monoclinic CoNiSi2(100) slab (P21, monoclinic), 4.4 Å thick film | r²SCAN | vacuum work function: 4.8 eV
trigonal Tl4GeSnF12 (P-3m1, trigonal), neutral Tl(i) defect, 36-site supercell | r²SCAN | calculated largest eigenvalue gap in the neighborhood of the Fermi level: 2.380 eV | calculated E_LUMO − E_HOMO: 0.000 eV
ScVSi4 (F222) | MACE-MPA-0 (machine-learned potential) | Hill-averaged shear modulus GH: 89.51 GPa | Hill-averaged Young's modulus: 221.6 GPa
monoclinic LaYTa2O8 (C2, monoclinic), neutral Cu(i) defect, 24-site supercell | mBJ | calculated largest eigenvalue gap in the neighborhood of the Fermi level: 1.901 eV | calculated E_LUMO − E_HOMO: 0.562 eV